## atomic layer deposition (thermal) of nickel on Ni(111) from Ni(iPr-dad)2, first CH3CH2I and then H2, doses: 10 Pa for 2 s then 100 Pa for 10 s then 100 Pa for 10 s, with 5 s purges, iPr-dad: 1,4-diisopropyl-1,4-diazabutadiene
a mean-field microkinetic model on rev-vdW-DF2 (worse than guessing on published processes) results
remark: this model missed its lab check; the model has no sink for the precursor's carbon, so any that stays limits growth; self-limited growth, with solid C favoured
net GPC (Ni, 200 °C): 0.17 atoms/nm²